| Formula | Case | Functional | ECN of Zr | Average bond length l_av of Zr [angstrom] | ECN of O | Average bond length l_av of O [angstrom] |
|---|---|---|---|---|---|---|
| polar orthorhombic (Pca21) ZrO2 | (001) film at +1% biaxial strain | r2SCAN+rVV10 | 6.7 | 2.153 | 3.4 | 2.152 |